First-principles data

formula	space group	system	theory	remark	result
Ga2AlP2As	P-3m1	-	LDA	-	density of electronic states g(E) within roughly 0.2 eV on either side of the Fermi level 0.432 states/eV per atom
hexagonal ZrRuSn	P-62m, #189	-	AM05	-	density of electronic states g(E) within roughly 0.2 eV on either side of the Fermi level 0.598 states/eV per atom
hexagonal Ru3Ni	P-6m2, #187	-	r2SCAN	-	density of electronic states g(E) within roughly 0.2 eV on either side of the Fermi level 0.918 states/eV per atom; Fermi-surface average of vF 4.230 10⁵ m/s; isotropically averaged Drude plasma energy 6.606 eV; unscreened plasma energy in the basal plane 7.058 eV; Drude plasma energy ħω_p along the c axis 5.592 eV; direction-averaged resistivity scaling figure of merit (ρ0λ) 6.045 10⁻¹⁶ Ω m²
δ-Al3Ni2	-	-3% uniaxial strain along [11-20]	r2SCAN	-	density of electronic states g(E) within roughly 0.2 eV on either side of the Fermi level 0.235 states/eV per atom; strain energy per atom 8.998 meV per atom; stress along the uniaxial loading direction (positive for tension) -7.098 GPa
tetragonal W2Cu3Zn	P4/mmm, #123	on the lattice of W2Ir3Zn	PBEsol	-	density of electronic states g(E) within roughly 0.2 eV on either side of the Fermi level 0.435 states/eV per atom; isotropically averaged Drude plasma energy 5.517 eV; unscreened plasma energy in the basal plane 6.296 eV; Drude plasma energy ħω_p along the c axis 3.466 eV; direction-averaged resistivity scaling figure of merit (ρ0λ) 10.64 10⁻¹⁶ Ω m²; ρλ figure of merit for basal-plane transport 8.392 10⁻¹⁶ Ω m²
tetragonal YTi5Al4	P4/mmm, #123	on the lattice of YSc5Al4	r2SCAN	-	density of electronic states g(E) within roughly 0.2 eV on either side of the Fermi level 0.942 states/eV per atom; spin polarisation of the electronic states near the Fermi level 39.62 %; largest atomic spin magnetic moment 1.285 μ_B
cubic LaZn4Pd	F-43m, #216	-	HISS	-	density of electronic states g(E) within roughly 0.2 eV on either side of the Fermi level 0.520 states/eV per atom
orthorhombic Pd2B	Pnnm, #58	-1.2% biaxial strain in the (100) plane	PBEsol	-	density of electronic states g(E) within roughly 0.2 eV on either side of the Fermi level 0.265 states/eV per atom; strain energy per atom 1.918 meV per atom; average of the two in-plane principal stresses (tension taken as positive) -2.074 GPa
orthorhombic TiW3	Immm, #71	on the lattice of TiCr3	r2SCAN+rVV10	-	density of electronic states g(E) within roughly 0.2 eV on either side of the Fermi level 0.465 states/eV per atom; Fermi-surface average of vF 7.308 10⁵ m/s
orthorhombic Sc3Zr	Pmm2, #25	-	SOGGA	-	density of electronic states g(E) within roughly 0.2 eV on either side of the Fermi level 1.690 states/eV per atom; Fermi-surface average of vF 1.816 10⁵ m/s; isotropically averaged Drude plasma energy 3.120 eV; direction-averaged resistivity scaling figure of merit (ρ0λ) 12.47 10⁻¹⁶ Ω m²
tetragonal FeCu2Ga4	I4/mmm, #139	on the lattice of FeCu2Al4	LDA	-	density of electronic states g(E) within roughly 0.2 eV on either side of the Fermi level 0.521 states/eV per atom; spin polarisation of the electronic states near the Fermi level -36.46 %; largest atomic spin magnetic moment 0.729 μ_B
tetragonal ZrTiPd	P4/nmm, #129	-	optPBE-vdW	-	density of electronic states g(E) within roughly 0.2 eV on either side of the Fermi level 0.889 states/eV per atom; shear modulus (VRH average) 46.80 GPa; Young's modulus (Voigt–Reuss–Hill average) 125.3 GPa; C11 191.1 GPa; C12 84.30 GPa; C13 115.4 GPa
cubic NbNiCuIn	F-43m, #216	on the lattice of HfNiCuIn	r2SCAN	-	density of electronic states g(E) within roughly 0.2 eV on either side of the Fermi level 0.543 states/eV per atom; Fermi-surface average of vF 3.774 10⁵ m/s; largest atomic spin magnetic moment 0.000 μ_B
orthorhombic Ru2CuAl3	Cmmm, #65	-	LDA	-	density of electronic states g(E) within roughly 0.2 eV on either side of the Fermi level 0.324 states/eV per atom
laitakarite (Bi4Se2S)	-	at 3 GPa	r2SCAN+D3(BJ)	-	density of electronic states g(E) within roughly 0.2 eV on either side of the Fermi level 0.077 states/eV per atom
tetragonal LaTiAlGe2	I-4m2, #119	-	SCAN	doubtful: the average over energy may be far from the value at the Fermi level itself, and can even change the other way	density of electronic states g(E) within roughly 0.2 eV on either side of the Fermi level 0.646 states/eV per atom
YGaAl2	P4/mmm	-	r2SCAN+rVV10	-	density of electronic states g(E) within roughly 0.2 eV on either side of the Fermi level 0.359 states/eV per atom
tetragonal ScZrP	P4/nmm, #129	on the lattice of ScTiP	MS-PBEl	-	density of electronic states g(E) within roughly 0.2 eV on either side of the Fermi level 0.752 states/eV per atom
rhombohedral TaNbCo3Cu	R3m, #160	-1.5% biaxial strain in the (0001) plane	r2SCAN+SOC	-	density of electronic states g(E) within roughly 0.2 eV on either side of the Fermi level 1.083 states/eV per atom; strain energy per atom 8.264 meV per atom; average of the two in-plane principal stresses (tension taken as positive) -7.293 GPa
orthorhombic La2LiCuZn4	Amm2, #38	-	r2SCAN	-	density of electronic states g(E) within roughly 0.2 eV on either side of the Fermi level 0.473 states/eV per atom
rhombohedral BaPd2Sn	R-3m, #166	-	SCAN+rVV10	-	density of electronic states g(E) within roughly 0.2 eV on either side of the Fermi level 0.544 states/eV per atom; Fermi-surface average of vF 6.473 10⁵ m/s
Hf2GaC	R3m	-	HSE03	-	density of electronic states g(E) within roughly 0.2 eV on either side of the Fermi level 0.204 states/eV per atom; Fermi-surface average of vF 7.058 10⁵ m/s
hexagonal Lu4SnN2S	P-6m2, #187	on the lattice of Sc4SnN2S	HSE06	-	density of electronic states g(E) within roughly 0.2 eV on either side of the Fermi level 0.211 states/eV per atom
tetragonal Sc2RuPt	P4/mmm, #123	-	PBEsol+SOC	-	density of electronic states g(E) within roughly 0.2 eV on either side of the Fermi level 0.253 states/eV per atom